Computed values

Crystal & Space group & Case & Theory & Remark & Result \\
\hline
ordered MgSe₀.₁₂₅Te₀.₈₇₅ & R3m & - & MACE-MPA-0 (machine-learned potential) & - & formation enthalpy -0.94 eV atom⁻¹ \\
AgAsF₄ & Pmn2₁ & - & PBEsol & - & CBM effective mass 0.78 mₑ \\
CoIr₃ & Pm-3m & -2.4% biaxial strain in the (001) plane & PBEsol+SOC & - & electronic DOS in a window of about ±0.2 eV centered on the Fermi energy 1.337 states/eV per atom; mean Fermi velocity ⟨vF⟩ 3.808 10⁵ m/s \\
Ba₂YInAg₂S₂Se₄ & C2/m & - & r²SCAN & - & hole effective mass (harmonic mean over directions) 0.529 mₑ \\
Ba₃Ta₂CrO₉ & P-3m1 & -2% uniaxial strain along [0001] & r²SCAN-L & - & magnetization M 0.13 μB/atom \\
C₁₂H₈Br₂AgN₄ & P-1 & - & MS-B86bl & doubtful: a missing or small moment may come from starting with too little spin, or none & electronic DOS in a window of about ±0.4 eV centered on the Fermi energy 0.104 states/eV per atom \\
Mg₃Pt₂Al₄ & C2/m & on the lattice of Mg3Pt2Ga4 & PBEsol & - & electronic DOS in a window of about ±0.2 eV centered on the Fermi energy 0.292 states/eV per atom \\
TaNb₂N₃ & Immm & at 3 GPa & SCAN & - & electronic DOS in a window of about ±0.2 eV centered on the Fermi energy 0.437 states/eV per atom \\